r2SCAN gives NiAu8 (I4/mmm) an E_form of 0.05 eV per atom.

r2SCAN+rVV10 shifted to the HSE06 gap predicts that UBi₃Tl₃S₈ (R3̄m, No. 166) has a n(E ⊥ c) at 589 nm of 3.51 and a refractive index for 589 nm light polarised parallel to the c-axis of 3.44.

HSE06 gives C₁₆H₁₄O₂ (P2₁, No. 4) a calculated band gap of 3.88 eV.

r2SCAN predicts that La5CoIn (P4/mmm) has a largest spin magnetic moment in an atom-centered sphere of 1.27 μB.

HSE06 predicts that CrCoLi₂O₄ (P2/m, No. 10) has a highest Cr on-site moment magnitude within atom-centered spheres of 2.43 μB.

r2SCAN+rVV10 gives C5H9NO3S (P212121) an E_form of -0.46 eV per atom.

r2SCAN predicts that Al₈Cu₄Np (I4/mmm, No. 139) has a largest spin magnetic moment in an atom-centered sphere of 3.68 μB.

r2SCAN predicts that SnRh₂Y₂ (C2/c, No. 15) has an Im ε_inter at ħω = 0.5 eV of 58, an Im ε_inter at ħω = 0.75 eV of 46, an Im ε_inter at ħω = 1 eV of 31, an Im ε_inter at ħω = 1.25 eV of 25, an Im ε_inter at ħω = 1.5 eV of 23 and an Im ε_inter at ħω = 2 eV of 17.

r2SCAN gives ScAgSrSe₃ (C2/m, No. 12) an incompressibility of 58 GPa.

r2SCAN predicts that Sc8Ge3SbTe4 (R-3m) has a Te 5p projected DOS at the Fermi level (states/eV per Te atom) of 0.044.

r2SCAN+U predicts that CuLa₂BaO₅ (I4cm, No. 108) has a magnetic ordering (Curie) temperature of 3.3 K, a magnetic transition temperature from mean-field theory (MFT) of 4.1 K, a TCW of 4.1 K, a magnon bandwidth W of 3.5 meV, a magnon stiffness constant D of 13 meV Å² and a micromagnetic exchange constant of 0.04 pJ/m. Experiment gives CuLa2BaO5 (P4/mbm) a Curie temperature of 6.5 K.

r2SCAN predicts that NiFe₂Cr (I4̄m2, No. 119) has a net magnetization of 0.73 μ_B/atom.

r2SCAN predicts that Y₅P₄S (I4/m, No. 87) has an Im ε_inter at ħω = 3 eV of 8.1 and an Im ε_inter at ħω = 5 eV of 8.5.

r2SCAN gives NaGdS₂O₈ (P2₁/m, No. 11) a saturation magnetic polarisation Js of 0.53 T.

r2SCAN gives La₃BC₂Br₂ (Pnma, No. 62) an absorption cross section per unit volume of a small sphere in water from 400 to 700 nm of 14 μm²/μm³ and an absorption cross section per unit volume of a small sphere in water from 700 to 1350 nm of 15 μm²/μm³.

r2SCAN predicts that MgScAlS4 (Imma) has a me* along a of 0.39 mₑ, a me* along b of 0.50 mₑ and an electron effective mass along c of 0.57 mₑ.

r2SCAN+U predicts that 6H-perovskite Ru₂FeBa₃O₉ has an E_form of -2.23 eV per atom.

r2SCAN predicts that VPaAgS₄ (Imma, No. 74) has a net magnetization of 0.00 μ_B/atom.

r2SCAN predicts that Au₂NiBa₈ (C2/m, No. 12) has a 5p orbital population per Ba atom (occupied states) of 6.0, a barycentre of the filled part of the Ba 5p band referenced to the Fermi energy of -14.56 eV, a 3d orbital population per Ni atom (occupied states) of 9.2, a barycentre of the filled part of the Ni 3d band referenced to the Fermi energy of -1.56 eV, a 5d orbital population per Au atom (occupied states) of 9.8 and a barycentre of the filled part of the Au 5d band referenced to the Fermi energy of -4.72 eV.

r2SCAN gives Au₂PtY (I4/mmm, No. 139) a volume per atom of 18.8 Å3/atom.

r2SCAN gives NaSi (sodium silicide) (C2/c, No. 15) an elastic tensor component C46 of 2.0 GPa.

r2SCAN gives NaCl-type terbium phosphide a modulus of rigidity (G) of 65.0 GPa, a Young's modulus (Y) of 158 GPa, a negative ratio of transverse to axial strain of 0.21, a mass density of 6.82 g/cm^3, a bulk modulus of elasticity of 91.0 GPa and a universal anisotropy index A^U of 0.45.

r2SCAN gives Sn₂Pt₉V (P4/mmm, No. 123) a 5p orbital population per Sn atom (occupied states) of 2.5 and a barycentre of the filled part of the Sn 5p band referenced to the Fermi energy of -5.51 eV.

r2SCAN gives CrNi2Ir (P4/mmm) a density of electronic states at εF of 1.00 per eV per atom.